ScMo5 (space group C2/m), -1.5% biaxial strain in the (001) plane / HSEsol / calculated band gap 0.00 eV
rhombohedral Mg2Zn5S7 (space group R3m) / MACE-MPA-0 (machine-learned potential) / enthalpy of formation -0.98 eV per atom
cubic TiIrCoAl (space group F-43m) / HSE06 hybrid DFT / DOS within ~0.2 eV of E_F 0.205 states/eV per atom / spin polarization near E_F 100 % / modulus of rigidity (Hill average) 110.4 GPa / Young's modulus (Voigt–Reuss–Hill average) 279.7 GPa / elastic constant C11 299.9 GPa / elastic constant C12 150.5 GPa
cubic CaAlLaGa (space group F-43m) / GGA-PBEsol / DOS within ~0.2 eV of E_F 0.770 states/eV per atom / Fermi-surface average of v_F 4.418 10⁵ m/s / modulus of rigidity (Hill average) 31.38 GPa / Young's modulus (Voigt–Reuss–Hill average) 77.40 GPa / elastic constant C11 69.77 GPa / elastic constant C12 37.60 GPa
tetragonal SrAg2PtGe (space group I4mm) / HSE06 hybrid DFT / calculated band gap 0.00 eV
tetragonal ordered Hf0.5Ti0.5Al (space group P4/mmm), strained +4.5% in shear between [001] and [110] / MS-PBEl / DOS within ~0.2 eV of E_F 0.755 states/eV per atom / Fermi-surface average of v_F 4.346 10⁵ m/s / strain energy E_s 12.04 meV atom⁻¹ / shearing stress (τ) 4.878 GPa
orthorhombic ZrTiSi2O8 (space group Immm) / B1WC / calculated band gap 2.70 eV
rhombohedral ordered AlP0.5As0.5 (space group R3m), +2.25% (0001) biaxial strain / PET-OMat-S+D3(BJ) (machine-learned potential) / volume per atom 22.2 Å^3/atom
tetragonal ZrWMo2Si8 (space group P4/mmm) / HISS / calculated band gap 0.00 eV
AgY2AsTe2 (space group I-4m2), on the lattice of AgIn2AsTe2 / r2SCAN meta-GGA (remark: without LO-TO splitting) / highest Γ-point phonon frequency 236 cm-1
hexagonal CaPt3Al2 (space group P6/mmm) / r2SCAN meta-GGA / a-axis lattice constant 5.594 angstrom / c-axis lattice parameter 3.900 angstrom / density 10.67 g/cm³ / mean NN distance 2.648 angstrom / mean interatomic distance between platinum and its 8 nearest neighbouring atoms 2.665 angstrom
AgGaSeTe (space group I212121) / HSE06 hybrid DFT / enthalpy of formation -0.48 eV per atom
rhombohedral VGaO2 (space group R-3m) / r2SCAN meta-GGA (remark: doubtful: the cells may be in different spin or electronic states, so their differences needn't come from the stated change) / lowest zone-centre optic mode frequency (negative when imaginary) 93.04 cm-1
trigonal In5AlP6 (space group P3m1) / GGA-PBEsol (remark: doubtful) / static dielectric constant ε_0 12.9
orthorhombic ScRhCuAu (space group Pmmm) / PBEsol+DMFT / max. long-lived d moment (PM state) 0.009 μB / largest instantaneous d-shell magnetic moment 1.137 μB / QP mass enhancement 1.012
Sc2SbAsO6 (space group R3m), +1.6% biaxial strain in the (10-10) plane / r2SCAN-L / volume per atom 15.0 Å^3/atom
rhombohedral HfOHI (space group R-3m) / r2SCAN+rVV10 / effective mass of electrons 0.80 mₑ
NbW3CN3 (space group P-6m2) / HSE06 hybrid DFT (remark: doubtful: it includes the strain energy of another functional's geometry) / enthalpy of formation -0.46 eV per atom
LiRh2Ge (space group Fm-3m), on the lattice of LiCu2Ge / GGA-PBEsol / electron-phonon resistivity at 300 K 3.2 μΩ cm
BaPdZn2Si (space group I4mm), +4.5% shear strain between [110] and [001] / HSE06 hybrid DFT / DOS within ~0.2 eV of E_F 0.379 states/eV per atom / strain energy E_s 4.025 meV atom⁻¹ / shearing stress (τ) 1.446 GPa
tetragonal RbZn2AlS4 (space group I-42m) / PET-MAD-S 1.6+D3(BJ) (machine-learned potential) / modulus of rigidity (Hill average) 15.95 GPa / Young's modulus (Voigt–Reuss–Hill average) 43.30 GPa / elastic constant C11 88.91 GPa / elastic constant C12 67.05 GPa / elastic constant C13 43.47 GPa / elastic constant C33 42.61 GPa
tetragonal CdZnSn2As4 (space group I-4), pressurized to 4.5 GPa / GGA-PBEsol (remark: without LO-TO splitting) / highest Γ-point phonon frequency 255 cm-1
hexagonal YGaCO (space group P6_3mc) / MACE-MPA-0+D3(BJ) (machine-learned potential) / bulk elastic modulus 145 GPa
tetragonal ordered Mg0.75Zn0.25O (space group P4/mmm) / GGA-PBEsol / volume per atom 9.4 Å^3/atom